Q: What does r²SCAN on HSE06 geometries give for the complex formed by a Fe-for-Ga substitution and a Be-for-Ga substitution (Fe$_\text{Ga}$–Be$_\text{Ga}$) in GaN (charge -1, spin 5/2, about C1 symmetry, nucleus: Ga with 4 N at 1.93 to 1.96 Å, 3.22 Å from the atom with the most spin) (remark: the isotropic part lacks core polarization; in a test radical the isotropic part was over 25% off the all-electron value)?
A: The ⁶⁹Ga isotropic hyperfine coupling is 8.39 MHz and the ⁶⁹Ga anisotropic hyperfine parameter b (A∥ = a + 2b) is 0.97 MHz.